Task: estimate the B3LYP-D4/C-PCM with 12 explicit outer waters result for [HfCl4(H2O)2](aq) (singlet octahedral complex).
Answer: mean bond length from Hf to Cl 2.475 Å, mean bond length from Hf to water 2.140 Å, number of hydrogen bonds donated to the outer waters 4 and number of hydrogen bonds accepted from the outer waters 3